DFT results

Within DFT (r2SCAN), Cs2TlCl5 (cesium thallium chloride) (space group I4mm, #107) is found to have a CBM effective mass of 0.70 m_e.